Computed values

BaCuSnO$_4$ (I4mm) by PBE+D3(BJ) (remark: doubtful) => DOS near E$_F$ (about ±0.2 eV) 0.172 states/eV per atom
DyPtBi (F-43m) by DFT-PBEsol (remark: not the ground state) => DOS near E$_F$ (about ±0.2 eV) 2.933 states/eV per atom, average v$_F$ 0.525 10⁵ m/s, spin polarization ratio near the Fermi energy -92.82 %, maximum local spin moment 4.760 μB
ordered Zr$_{0.5}$Ti$_{0.5}$N (P$\bar{6}$m2) by PBE+SOC => DOS near E$_F$ (about ±0.2 eV) 0.276 states/eV per atom
MoNbN$_2$ (P$\bar{6}$m2), +0.8% uniaxial strain along [0001] by revPBE => DOS near E$_F$ (about ±0.2 eV) 0.490 states/eV per atom, average v$_F$ 3.708 10⁵ m/s
Ag (Im$\bar{3}$m) by DFT-PBEsol => DOS near E$_F$ (about ±0.2 eV) 0.279 states/eV per atom, average v$_F$ 13.77 10⁵ m/s, elastic tensor component C$_{11}$ 108.9 GPa, elastic tensor component C$_{12}$ 119.5 GPa, elastic tensor component C$_{44}$ 69.09 GPa
LaMnAl$_2$ (P4/mmm) by LAK => DOS near E$_F$ (about ±0.2 eV) 0.638 states/eV per atom, average v$_F$ 4.169 10⁵ m/s, spin polarization ratio near the Fermi energy -45.05 %, maximum local spin moment 3.335 μB
Ba2ZrNbO6 (P4/mmm) by vdW-DF-cx => DOS near E$_F$ (about ±0.2 eV) 0.239 states/eV per atom
TaWS$_2$Se$_2$, 2D form by revPBE => DOS near E$_F$ (about ±0.2 eV) 0.474 states/eV per atom
CoAl (R$\bar{3}$m), +1.5% uniaxial strain along [11-20], other dimensions held by DFT-PBEsol => DOS near E$_F$ (about ±0.2 eV) 0.888 states/eV per atom, average v$_F$ 3.470 10⁵ m/s, spin polarization ratio near the Fermi energy -30.62 %, maximum local spin moment 0.660 μB, E(ε) − E(0) 2.005 meV atom⁻¹, uniaxial stress (tension positive) 3.680 GPa
InGa2Bi3 (P3m1) by MS2 => DOS near E$_F$ (about ±0.2 eV) 0.127 states/eV per atom
ordered Ba$_{0.5}$Ca$_{0.5}$Pd$_2$Sb$_2$ (I4/mmm) by DFT-PBEsol => DOS near E$_F$ (about ±0.2 eV) 0.378 states/eV per atom
Fe$_3$Ni$_2$ (C2/m), -0.75% uniaxial strain along [001] by DFT-PBEsol => DOS near E$_F$ (about ±0.2 eV) 1.105 states/eV per atom, spin polarization ratio near the Fermi energy -43.65 %, maximum local spin moment 2.495 μB, E(ε) − E(0) 0.825 meV atom⁻¹, uniaxial stress (tension positive) -2.633 GPa; vs observed: unstrained Fe0.6Ni0.4 (alloy, Fm-3m): ordered moment 2.44 μB (polycrystal, for Fe, 298 K, disordered, neutron scattering)
RuCoNiSi$_6$ (P3m1), +1.5% biaxial strain in the (10-10) plane, other dimensions held by DFT-PBEsol => DOS near E$_F$ (about ±0.2 eV) 0.387 states/eV per atom, E(ε) − E(0) 6.840 meV atom⁻¹, mean in-plane stress σ$_∥$ (positive = tensile) 5.300 GPa
Ti$_4$AlC$_2$Bi (P$\bar{6}$m2) by DFT-PBEsol => DOS near E$_F$ (about ±0.2 eV) 0.440 states/eV per atom
Co$_7$Ni (Pmm2) by DFT-PBEsol => DOS near E$_F$ (about ±0.2 eV) 0.821 states/eV per atom, spin polarization ratio near the Fermi energy -60.38 %, maximum local spin moment 1.587 μB
TaMoIr$_3$Co$_3$ (Amm2), +0.75% biaxial strain in the (010) plane by DFT-PBE => DOS near E$_F$ (about ±0.2 eV) 0.729 states/eV per atom
CoPtPdNi (Pm), +1% biaxial strain in the (001) plane by DFT-PBEsol => DOS near E$_F$ (about ±0.2 eV) 1.276 states/eV per atom, spin polarization ratio near the Fermi energy -64.30 %, maximum local spin moment 1.913 μB, E(ε) − E(0) 2.178 meV atom⁻¹, mean in-plane stress σ$_∥$ (positive = tensile) 2.676 GPa
PtPdGeSi (Pmc2$_1$) by LAK => DOS near E$_F$ (about ±0.2 eV) 0.235 states/eV per atom
ZrTi2Zn2Sn2 (Fmmm) by DFT-PBE => DOS near E$_F$ (about ±0.2 eV) 0.734 states/eV per atom
Pb2RuSnO6 (P4/mmm, tetragonal) by DFT-PBE => DOS near E$_F$ (about ±0.2 eV) 0.334 states/eV per atom, spin polarization ratio near the Fermi energy 5.61 %, maximum local spin moment 0.907 μB
HfTa (Cmmm), +3% shear strain between [001] and [010] by LDA (VWN) => DOS near E$_F$ (about ±0.2 eV) 1.703 states/eV per atom, average v$_F$ 4.061 10⁵ m/s
Ga$_2$Al$_2$N$_3$As (P3m1), +2% uniaxial strain along [11-20] by r2SCAN+rVV10 => DOS near E$_F$ (about ±0.2 eV) 0.122 states/eV per atom
Mn5FeSn2 (Amm2), at 5 GPa by DFT (r2SCAN) => DOS near E$_F$ (about ±0.2 eV) 0.846 states/eV per atom, spin polarization ratio near the Fermi energy 2.79 %, maximum local spin moment 2.494 μB
hcp Ta by AM05 => DOS near E$_F$ (about ±0.2 eV) 1.224 states/eV per atom, average v$_F$ 5.203 10⁵ m/s